[r2SCAN+rVV10] PbIF (lead fluoroiodide) (Pnma, orthorhombic): static ε_r = 25.7
[PBEsol] AcOBr (actinium oxybromide) (P4/nmm, tetragonal): static ε_r = 13.5